Computed values

Calculations on the Ti-Zr pair (Ti_Hf–Zr_Hf) in baddeleyite-type HfO2 (charge -2, spin 1, about C1 symmetry, nucleus: Zr with 7 O at 1.96 to 2.31 Å, part of the defect, 3.91 Å from the atom with the most spin) with HSE06 yield a net spin within the atom's Voronoi cell of 0.021 electrons, an atomic s spin population ρs (PAW sphere) of 0.002 electrons and a d-orbital spin population in the atom's PAW sphere of 0.017 electrons.
With HSE06, we obtain for the N-Ti pair (N_C–Ti_Si) in 4H-SiC in P63mc (4H polytype, charge 0, spin 1/2, on the hexagonal site of C and the quasi-cubic site of Si, about Cs symmetry, nucleus: Si with 4 C at 1.85 to 1.91 Å, 3.22 Å from the atom with the most spin, mean of 2 alike) a net spin within the atom's Voronoi cell of 0.006 electrons, an atomic s spin population ρs (PAW sphere) of 0.001 electrons and a local p-channel spin population (PAW-sphere projection) of 0.001 electrons.
Calculations on the Ti-vacancy pair (Ti_Hf–V_O) in zircon-type HfSiO4 (charge +1, spin 1/2, about Cs symmetry, nucleus: Si with 4 O at 1.63 to 1.65 Å, 3.56 Å from the atom with the most spin) with r²SCAN on HSE06 geometries yield a net spin within the atom's Voronoi cell of 0.003 electrons.
Calculations on the Se-Ni pair (Se_Si–Ni_i) in diamond cubic Si (charge +1, spin 1/2, about Cs symmetry, nucleus: Si with 1 Ni at 2.31 Å, 3 Si at 2.34 to 2.36 Å and 1 Se at 2.68 Å, 4.21 Å from the atom with the most spin, mean of 2 alike) with PBEsol on HSE06 geometries (remark: probably depends on the cell's size) yield a net spin within the atom's Voronoi cell of 0.062 electrons.
Calculations on the La-W pair (La_Hf–W_Hf) in ordered Hf0.5Zr0.5O2 in Pc (polar orthorhombic phase, Hf and Zr in alternate (001) planes, charge -1, spin 1, about C1 symmetry, nucleus: W with 7 O at 2.02 to 2.19 Å, part of the defect and with the most spin) with r²SCAN on HSE06 geometries yield a net spin within the atom's Voronoi cell of 1.466 electrons.
With PBEsol on HSE06 geometries, we obtain for Ru on Zr's site in monoclinic ZrO2 in P21/c (charge -1, spin 1/2, about C1 symmetry, nucleus: Zr with 7 O at 2.05 to 2.29 Å, 3.33 Å from the atom with the most spin) a net spin within the atom's Voronoi cell of 0.001 electrons.
With HSE06, we obtain for Cu on La's site in hexagonal La2O3 in P-3m1 (charge +1, spin 1/2, about C1 symmetry, nucleus: La with 7 O at 2.34 to 2.82 Å, 2.73 Å from the atom with the most spin) (remark: a lower, rearranged state exists) a net spin within the atom's Voronoi cell of -0.005 electrons, a local p-channel spin population (PAW-sphere projection) of -0.001 electrons, a d-orbital spin population in the atom's PAW sphere of -0.002 electrons and an atomic f spin population ρf (PAW sphere) of -0.001 electrons.
With HSE06, we obtain for the Hf-Mg pair (Hf_Si–Mg_Si) in beta-Si3N4 (charge -1, spin 1/2, about Cs symmetry, nucleus: Si with 4 N at 1.69 to 1.72 Å, 1.69 Å from the atom with the most spin) a net spin within the atom's Voronoi cell of 0.009 electrons, an atomic s spin population ρs (PAW sphere) of -0.003 electrons, a local p-channel spin population (PAW-sphere projection) of -0.006 electrons and a d-orbital spin population in the atom's PAW sphere of 0.010 electrons.
Calculations on Mg on Ga's site next to a vacancy of P in zinc-blende GaP in F-43m (charge +1, spin 1/2, about C3v symmetry, nucleus: Ga with 4 P at 2.36 to 2.39 Å, 3.66 Å from the atom with the most spin, mean of 6 alike) with r²SCAN on HSE06 geometries (remark: this charge is never the stable one) yield a net spin within the atom's Voronoi cell of 0.007 electrons.
Calculations on the B-Hf pair (B_Si–Hf_Si) in alpha-quartz SiO2 in P3221 (charge 0, spin 1/2, about C1 symmetry, nucleus: Si with 4 O at 1.60 to 1.65 Å, 3.02 Å from the atom with the most spin) with r²SCAN on HSE06 geometries yield a net spin within the atom's Voronoi cell of -0.001 electrons.
Calculations on an In antisite on the P site in ZB InP (charge 0, spin 1, about C3v symmetry, nucleus: In with 4 P at 2.55 to 2.56 Å, 6.48 Å from the atom with the most spin, mean of 6 alike) with HSE06 yield a net spin within the atom's Voronoi cell of 0.014 electrons, an atomic s spin population ρs (PAW sphere) of 0.002 electrons, a local p-channel spin population (PAW-sphere projection) of 0.011 electrons and a d-orbital spin population in the atom's PAW sphere of 0.004 electrons.
With r²SCAN on HSE06 geometries, we obtain for the Mg-Cu pair (Mg_Al–Cu_i) in α-Al2O3 (charge -1, spin 1/2, about C3 symmetry, nucleus: Cu with 2 Al at 2.12 to 2.35 Å and 6 O at 2.14 to 2.18 Å, part of the defect, 2.12 Å from the atom with the most spin) (remark: this charge is never the stable one) a net spin within the atom's Voronoi cell of 0.219 electrons.